Simulation summary

Compound & Space group & System & Theory & Remark & E_surf [J m-2] \\
\hline
BaPd2InSn(101) slab & P4/nmm & - & r2SCAN & perhaps lowered by a distortion & 0.80 \\
Fe2Al9 & P21/c & (102) surface & r2SCAN & - & 1.39 \\
phosphoryl dibromide fluoride(010) slab & P21/c & - & r2SCAN+rVV10 & - & 0.14 \\
NaIn8(100) slab & I4/mmm & - & r2SCAN & - & 0.37 \\